Computed values

HSE06 predicts that ordered Cd0.75Hg0.25O in Pm-3m, cubic has a volume of 13.4 Å³/atom.

MACE-MPA-0 (machine-learned potential) gives CdPdYGe2 in I-4m2, tetragonal a lowest Γ-point phonon frequency excluding acoustic modes (imaginary reported as negative) of 63.44 cm^-1.